Compound  Symmetry  Case  Method  Remark  Computed smallest direct gap [eV]
ZnIn2SiP4  I-42m  -  HSE06  -  2.300
YScIn2N4  #99  -  vdW-DF3-opt1  -  0.630
Pb3SnS4  #12  (001) plane strained biaxially by +1.5%  r²SCAN  -  0.391
Ge3Si2C3  #42  -  PBEsol  doubtful: the gap is so narrow that the bands may be crossed or inverted  0.411